[GGA-PBEsol] alpha-PbBiVO5: cell volume per atom = 15.7 Å³ per atom
[GGA-PBEsol] Zn2SnGeP4 [I-4, #82]: cell volume per atom = 21.0 Å³ per atom
[PET-MAD-S 1.6 (machine-learned potential)] Ge3Si [Pmma, #51], under biaxial strain of -1.5% in the (010) plane: cell volume per atom = 21.7 Å³ per atom
[r²SCAN] KAgTe [P4/nmm, #129]: cell volume per atom = 30.6 Å³ per atom